formula & space group & case & theory & result \\
\hline
GaCrO$_3$ & R3c & temperature: 300 & Boltzmann equation in the hybrid HSE06 & average phonon broadening relative to mode frequency at 300 K from the BTE with the HSE06 hybrid functional 1.22 %; wave-like tunneling fraction of κ$_L$ at 300 K from the Boltzmann transport equation with HSE06 1.84 % \\
Cd$_2$PCl & I$\bar{4}$2d & temperature: 300 & Boltzmann equation in the hybrid HSE06 & average phonon broadening relative to mode frequency at 300 K from the BTE with the HSE06 hybrid functional 24.07 % \\
Ni$_6$SiO$_8$ & Fm$\bar{3}$m & temperature: 300 & Boltzmann equation in the hybrid HSE06 & average phonon broadening relative to mode frequency at 300 K from the BTE with the HSE06 hybrid functional 1.58 %; wave-like tunneling fraction of κ$_L$ at 300 K from the Boltzmann transport equation with HSE06 2.77 % \\
CsAgCuTaTe$_4$ & Ama2 & - & Boltzmann equation in the hybrid HSE06 & average phonon broadening relative to mode frequency at 300 K from the BTE with the HSE06 hybrid functional 11.38 % \\
delafossite YCuO$_2$ & R$\bar{3}$m & temperature: 300 & Boltzmann equation in the hybrid HSE06 & average phonon broadening relative to mode frequency at 300 K from the BTE with the HSE06 hybrid functional 1.55 %; wave-like tunneling fraction of κ$_L$ at 300 K from the Boltzmann transport equation with HSE06 0.37 % \\
Tl2ZnSnTe4 & I-42m & temperature: 300 & Boltzmann equation in the hybrid HSE06 & average phonon broadening relative to mode frequency at 300 K from the BTE with the HSE06 hybrid functional 21.92 % \\
Cs$_6$CdIn$_6$Sn$_6$ & R$\bar{3}$ & temperature: 300 & Boltzmann equation in the hybrid HSE06 & average phonon broadening relative to mode frequency at 300 K from the BTE with the HSE06 hybrid functional 8.55 % \\
BaSrGe & Pnma & temperature: 300 & Boltzmann equation in the hybrid HSE06 & average phonon broadening relative to mode frequency at 300 K from the BTE with the HSE06 hybrid functional 2.60 %; wave-like tunneling fraction of κ$_L$ at 300 K from the Boltzmann transport equation with HSE06 15.96 % \\
FeCrF$_6$ & P312 & temperature: 300 & Boltzmann equation in the hybrid HSE06 & average phonon broadening relative to mode frequency at 300 K from the BTE with the HSE06 hybrid functional 1.48 %; wave-like tunneling fraction of κ$_L$ at 300 K from the Boltzmann transport equation with HSE06 2.35 % \\
BaHfF6 & R-3 & temperature: 300 & Boltzmann equation in the hybrid HSE06 & average phonon broadening relative to mode frequency at 300 K from the BTE with the HSE06 hybrid functional 17.65 % \\
Be$_3$CoSe$_4$ & P$\bar{4}$3m & temperature: 300 & Boltzmann equation in the hybrid HSE06 & average phonon broadening relative to mode frequency at 300 K from the BTE with the HSE06 hybrid functional 0.37 %; wave-like tunneling fraction of κ$_L$ at 300 K from the Boltzmann transport equation with HSE06 0.56 % \\
Ni2SiO4 & Fd-3m & temperature: 300 & Boltzmann equation in the hybrid HSE06 & average phonon broadening relative to mode frequency at 300 K from the BTE with the HSE06 hybrid functional 1.00 %; wave-like tunneling fraction of κ$_L$ at 300 K from the Boltzmann transport equation with HSE06 1.69 % \\
VO$_2$(M1) & P2$_1$/c & temperature: 300 & Boltzmann equation in the hybrid HSE06 & average phonon broadening relative to mode frequency at 300 K from the BTE with the HSE06 hybrid functional 3.40 %; wave-like tunneling fraction of κ$_L$ at 300 K from the Boltzmann transport equation with HSE06 14.15 % \\
MnV$_2$F$_6$ & C2/m & temperature: 300 & Boltzmann equation in the hybrid HSE06 & average phonon broadening relative to mode frequency at 300 K from the BTE with the HSE06 hybrid functional 1.81 %; wave-like tunneling fraction of κ$_L$ at 300 K from the Boltzmann transport equation with HSE06 3.43 % \\
K$_3$Na$_2$AlGe$_2$S$_8$ & P1 & temperature: 300 & Boltzmann equation in the hybrid HSE06 & average phonon broadening relative to mode frequency at 300 K from the BTE with the HSE06 hybrid functional 10.55 % \\